DFT results

* W2CoIrSi2 (R-3m): DFT-r2SCAN ΔH_f 0.16 eV/atom
* Sr2AuZn (P2_1/m): mBEEF (remark: doubtful: it includes the strain energy of another functional's geometry) ΔH_f -0.55 eV/atom